Simulation summary

extra W atom in porous OSG (SiCOH) with CH3:Si = 2:3, in the +1 charge state, mean over the most stable site of each cell; r2SCAN (remark: this method missed its lab check; the glass is a bond-switching model); separation of the tungsten atom from its closest neighbor 1.68 Å